DFT results

MS0 run on Ba3ScAlBi4 (space group Cm) (remark: doubtful: it includes the strain energy of another functional's geometry) finished: mixing enthalpy with respect to C2/m Ba3Sc2Bi4 and C2/m Ba3Al2Bi4 = -18.89 meV atom⁻¹